DFT results

Formula & Space group & System & Theory & Result \\
\hline
LiTi$_2$C & R$\bar{3}$m & - & r²SCAN & density ρ 3.106 g/cm^3; avg. NN distance r$_{NN}$ 2.341 Å; lattice parameter a 3.060 Å; c-axis length 22.68 Å; average of the 12 shortest interatomic distances from the Li site 3.119 Å \\
CF$_5$NS$_2$ & P$\bar{1}$ & - & HSE06+D3 & density ρ 2.199 g/cm^3; avg. NN distance r$_{NN}$ 1.492 Å \\
BaAsBS4 & C2/m & - & HSE06 & density ρ 3.205 g/cm^3; avg. NN distance r$_{NN}$ 2.096 Å; lattice parameter a 16.07 Å; unit-cell parameter b 6.107 Å; c-axis length 7.582 Å; conventional unit cell angle β 102.0 degrees \\
LaMoO4 & I41/amd & - & PBEsol & density ρ 5.200 g/cm^3; avg. NN distance r$_{NN}$ 1.927 Å; lattice parameter a 7.500 Å; c-axis length 6.787 Å; average of the 8 shortest interatomic distances from the La site 2.500 Å \\
W$_2$RuCo$_2$Si$_4$ & P3m1 & - & r²SCAN & density ρ 8.957 g/cm^3; avg. NN distance r$_{NN}$ 2.381 Å; lattice parameter a 3.939 Å; c-axis length 9.642 Å; average of the 8 shortest interatomic distances from the Co site 2.394 Å \\
Y2ZrO2 & I4/mmm & - & PBEsol & density ρ 4.725 g/cm^3; avg. NN distance r$_{NN}$ 2.499 Å; lattice parameter a 3.741 Å; c-axis length 15.12 Å; average of the 4 shortest interatomic distances from the Y site 2.188 Å \\
SbGaO$_3$ & Pnma & - & r²SCAN & density ρ 6.943 g/cm^3; avg. NN distance r$_{NN}$ 2.014 Å; lattice parameter a 5.697 Å; unit-cell parameter b 7.640 Å; c-axis length 5.263 Å; average of the 6 shortest interatomic distances from the Ga site 2.038 Å \\
Y$_2$ZrP$_3$ & P$\bar{3}$m1 & - & r²SCAN & density ρ 4.728 g/cm^3; avg. NN distance r$_{NN}$ 2.746 Å; lattice parameter a 3.903 Å; c-axis length 9.638 Å; average of the 6 shortest interatomic distances from the P site 2.768 Å \\
Mo$_2$WIn$_3$O$_{12}$ & C2/m & - & r²SCAN & density ρ 6.947 g/cm^3; avg. NN distance r$_{NN}$ 1.981 Å; lattice parameter a 9.254 Å; unit-cell parameter b 6.794 Å; c-axis length 7.397 Å; conventional unit cell angle β 110.3 degrees \\
TiCoAl$_2$ & P4/mmm & - & r²SCAN & density ρ 4.908 g/cm^3; avg. NN distance r$_{NN}$ 2.538 Å; lattice parameter a 2.811 Å; c-axis length 6.886 Å; average of the 12 shortest interatomic distances from the Co site 2.568 Å \\
TiNi$_3$Si$_2$ & C2/m & - & r²SCAN & density ρ 6.299 g/cm^3; avg. NN distance r$_{NN}$ 2.283 Å; lattice parameter a 14.89 Å; unit-cell parameter b 3.591 Å; c-axis length 8.765 Å; conventional unit cell angle β 109.0 degrees \\
LaAg$_2$SbO$_2$Se$_2$ & P4mm & - & r²SCAN & density ρ 7.221 g/cm^3; avg. NN distance r$_{NN}$ 2.521 Å; lattice parameter a 4.013 Å; c-axis length 9.514 Å; average of the 4 shortest interatomic distances from the Sb site 2.261 Å \\
RuCsO3 & #166 & - & r²SCAN & density ρ 5.460 g/cm^3; avg. NN distance r$_{NN}$ 2.162 Å; lattice parameter a 5.433 Å; average of the 6 shortest interatomic distances from the Cs site 2.996 Å \\
Nb$_2$Ni & Cmmm & Cmmm order & r²SCAN & density ρ 8.741 g/cm^3; avg. NN distance r$_{NN}$ 2.626 Å; lattice parameter a 4.234 Å; unit-cell parameter b 12.70 Å; c-axis length 3.455 Å \\
Ca2Sc3GaB4O14 & R3 & - & r²SCAN & density ρ 2.536 g/cm^3; avg. NN distance r$_{NN}$ 1.578 Å; lattice parameter a 5.009 Å; c-axis length 49.91 Å; average of the 4 shortest interatomic distances from the Sc site 1.989 Å \\
In$_5$Ga$_3$N$_8$ & C222 & - & r²SCAN & density ρ 8.070 g/cm^3; avg. NN distance r$_{NN}$ 2.161 Å; lattice parameter a 6.415 Å; unit-cell parameter b 8.941 Å; c-axis length 6.424 Å; average of the 6 shortest interatomic distances from the In site 2.298 Å \\